Calculated properties

formula & symmetry & method & result \\
\hline
GaAu2Cu8 & P-1, no. 2 & r²SCAN & density of electronic states at εF 0.29 per eV per atom \\
Co3Fe & P4/nmm, no. 129 & r²SCAN & free-carrier plasma energy without interband screening 7.24 eV; minimum Drude plasma frequency over polarization directions 6.85 eV; first (lowest) plasmon energy 15.64 eV; localised surface plasmon Q factor (−ε1/ε2) for 633 nm light 0.21; fraction of incident sunlight absorbed by an opaque specimen 33 %; visible light transmission (VLT) through a 10 nm film 28 % \\
YBr2F & P63/mmc & HSE06 & calculated minimum vertical gap between the valence and conduction bands 4.95 eV; calculated band gap including spin-orbit coupling 4.81 eV; calculated minimum direct band gap with spin-orbit coupling 4.81 eV \\
Ga5Zn2Sr & Immm, no. 71 & r²SCAN & volume-specific absorption cross-section σ_abs/V of a small sphere in H₂O (400–700 nm) 8.1 μm²/μm³; volume-specific absorption cross-section σ_abs/V of a small sphere in H₂O (700–1350 nm) 2.0 μm²/μm³ \\
Fe2MgSr4O6S2 & P-4m2, no. 115 & r²SCAN & conduction-band density-of-states effective mass 13 m_e; CB effective density of states at 300 K 1.2e+21 per cm³; ΔE to next CB (same spin) 0.00 eV; effective hole mass 1.9 m_e; hole DOS effective mass 4.1 m_e; valence band effective density of states Nv at 300 K 2.1e+20 per cm³ \\
AgPtPdFe & P4mm, no. 99 & r²SCAN & Fe 3d contribution to N(EF) in states per eV per Fe atom 0.70; Pd 4d contribution to N(EF) in states per eV per Pd atom 0.25; Pt 5d contribution to N(EF) in states per eV per Pt atom 0.33; Ag 4d contribution to N(EF) in states per eV per Ag atom 0.061 \\
Cu3Pd4Mn2 & C2/m, no. 12 & r²SCAN & electric field gradient Vzz at Mn 1.67 ×10²¹ V/m²; asymmetry parameter of the electric field gradient at Mn 0.77; size of the Mn NMR quadrupolar coupling CQ 13.3 MHz; maximum manganese nuclear quadrupole resonance (NQR) frequency 3.66 MHz \\
SnY2As & Cmcm, no. 63 & r2SCAN+rVV10 & mean atomic volume 26.0 A^3/atom \\
BaLaAs2Se6 & P21/c & r2SCAN+rVV10 & mean Bader basin volume V_Bader of Ba 26.5 Å^3; mean Bader basin volume V_Bader of La 21.1 Å^3; mean Bader basin volume V_Bader of As 20.9 Å^3; mean Bader basin volume V_Bader of Se 30.6 Å^3 \\
Cs3K2AgBi2 & R-3m & r2SCAN+rVV10 & occupation n_5p per Cs atom 6.0; normalized first moment of the occupied Cs 5p projected density of states about the VBM -9.91 eV; occupation n_3p per K atom 6.0; normalized first moment of the occupied K 3p projected density of states about the VBM -14.90 eV; occupation n_4d per Ag atom 9.9; normalized first moment of the occupied Ag 4d projected density of states about the VBM -4.06 eV \\
KOsO4 & I41/a & r2SCAN shifted to the HSE06 gap & calculated onset–gap separation (E_onset − E_gap) 0.16 eV; photon energy hν at the 10 per micron onset of direct absorption 2.50 eV; absorption coefficient at 589 nm from direct transitions 0.054 per μm; ideal solar cell efficiency for a 0.5 μm thick absorber with direct absorption only 8.9 % \\
NiBO3 & R-3c, no. 167 & r2SCAN+U & magnetic moment 0.20 μB/atom \\
Na2ErYTe4 & P2/m & r2SCAN+rVV10 & electric field gradient Vzz at Y -0.24 ×10²¹ V/m²; asymmetry parameter of the electric field gradient at Y 0.42 \\
Ga2Ir4NiMg & P4/mmm, no. 123 & r²SCAN & Ir–Ga nearest-neighbor distance 2.57 Å; Ni–Ir nearest-neighbor distance 2.57 Å; Mg–Ir nearest-neighbor distance 2.64 Å \\
Pt3Rb & Pmmn, no. 59 & r²SCAN & ħω_p 4.44 eV; vF,rms 6.17 ×10⁵ m/s; resistivity–mean free path product (ρλ) 17.0 ×10⁻¹⁶ Ω m²; minimum unscreened plasma frequency 0.36 eV; largest principal plasma frequency 6.32 eV; ρλ along the most favorable axis 8.94 ×10⁻¹⁶ Ω m² \\
PuRh3 & Pm-3m & r²SCAN & Pu 6d contribution to N(EF) in states per eV per Pu atom 0.35; Pu 5f contribution to N(EF) in states per eV per Pu atom 0.36; Rh 4d contribution to N(EF) in states per eV per Rh atom 0.74 \\